DFT results

Calculations on CF3CO on the (111) surface of iridium precovered with 5.8 oxygen atoms per nm² (A = 1.03 nm²) with rev-vdW-DF2 yield a Bader charge on the adsorbate (net) of -0.31 e, an adsorbate-induced work function change of 0.14 eV and a highest harmonic wavenumber of the adsorbate of 1404 cm⁻¹.